Computed values

formula  case  method  remark  result
the fcc Ir(111) / B20 CoSi(001) junction  listed from the bottom up, matched at 15:5 surface cells, strained by up to 1%, each crystal's close-packed rows turned from the last one's by 3°  GGA-PBEsol  the same calculation in r2SCAN missed its lab check; an idealized interface  work of adhesion (between the lower Ir and the upper CoSi) 3.87 J/m²
Ta-terminated rock-salt TaN(111) / MnP-type NiSi(010) junction  lower crystal first, 10:3 ratio of surface cells, max. strain 1.7%, 7° between close-packed directions of adjacent crystals  r2SCAN meta-GGA  this method missed its lab check; an idealized interface; a lower structure may exist  work of adhesion (between the lower TaN and the upper NiSi) 4.23 J/m²